At the PBE+D3(BJ) level, AlAs3Ga2InSb (space group Pm, #6) (remark: doubtful: it includes the strain energy of another functional's geometry) shows an energy of mixing from AlInGa2Sb4 and AlInGa2As4 in the Pm structure of 3.614 meV/atom.